DFT results

Compound & Space group & System & expt. & Method & Result \\
\hline
AlOBr & Pmmn, #59 & - & - & r2SCAN+rVV10 & enthalpy of formation -2.38 eV/atom \\
La-Ho-Zn compound LaHoZn$_{2}$ & Fm$\bar{3}$m, #225 & - & - & PBEsol, at 300 K with vibrations & finite-temperature volume V at 300 K (DFT-PBEsol, vibrations included) 23.48 Å3/atom \\
Sc-Ni-Cu compound Sc$_{2}$NiCu & Fm$\bar{3}$m, #225 & wavelength: 800, thickness: 10 & - & PBE, from the optical spectrum & plasma frequency ω$_{p}$ of the free electrons 5.37 eV \\
B2 AgCl & - & - & AgCl (Fm-3m): smallest direct gap 5.15 eV & HSE06 hybrid DFT & computed lowest direct bandgap 3.68 eV \\
RbKI$_{2}$O$_{6}$ & Pm, #6 & - & - & r2SCAN meta-GGA & maximum zone-center phonon frequency without the nonanalytic correction 797 cm^-1 \\
Rb2NaBiF6 & Fm-3m & - & - & r2SCAN meta-GGA & total magnetic moment per atom 0.00 μ_B/atom \\
YAuSn & P63mc & - & - & r2SCAN meta-GGA & mass density 9.51 g cm⁻³; formation energy with respect to competing phases 51 meV atom⁻¹; energy of cohesion 4.51 eV/atom; density of states at the Fermi level 0.12 per eV per atom \\
lithium copper silicide Li$_{5}$Cu$_{2}$Si$_{2}$ & P$\bar{3}$m1, #164 & - & - & r2SCAN meta-GGA & maximum zone-center phonon frequency without the nonanalytic correction 457 cm^-1; min. optical phonon freq. 85 cm^-1; r.m.s. frequency √⟨ω²⟩ of the vibrational modes 303 cm^-1 \\
scheelite-type WPbO$_{4}$ & - & - & band gap 3.9 eV (scheelite) & HSE06 hybrid DFT & computed E$_{gap}$ 4.31 eV \\
gold gallium antimonide Au$_{5}$Ga$_{4}$Sb$_{3}$ & R$\bar{3}$m, #166 & - & - & r2SCAN+rVV10 & average volume per atom 21.2 Å3/atom \\
lanthanum scandium sulfide LaScS$_{2}$ & R$\bar{3}$m, #166 & - & - & r2SCAN+rVV10 & computed E$_{gap}$ 0.00 eV \\
TiLiON & Pmmn, #59 & - & - & HSE06 hybrid DFT & computed lowest direct bandgap 1.67 eV \\